First-principles data

* ScGe2 [Cmcm]: r2SCAN Sc root mean square displacement (1D RMSD) at 298 K 0.076 Å, Ge root mean square displacement (1D RMSD) at 298 K 0.087 Å
* Rb3Au7 [Cmmm]: r2SCAN + SOC (remark: The undoped crystal's own electrons and holes change the coefficient by 10 μV/K or more up to 10²¹ per cm³ at 300 K, up to 10²¹ at 600 K and up to 10²¹ at 900 K, and the second set's often at heavier doping and lower temperature too. Those values, of which some even have their sign reversed, hang on the overlap, and on giving electrons and holes the same relaxation time. r2SCAN can close a real gap. HSE06 gives these bands no gap) S (undoped, 300 K) -2 μV/K, S (undoped, 600 K) -3 μV/K, S (undoped, 900 K) -2 μV/K
* Ga2Te3 [I41md]: r2SCAN+rVV10 (remark: without LO-TO splitting) highest optical phonon frequency at Γ 257 cm^-1
* Ca2Bi2O5 [P21/c], electrons in the conduction band: r2SCAN + SOC maximum S²σ/τ at room temperature 10 ×10¹⁰ W/(m K² s), maximum S²σ/τ at 600 K 19 ×10¹⁰ W/(m K² s), maximum S²σ/τ at 900 K 24 ×10¹⁰ W/(m K² s)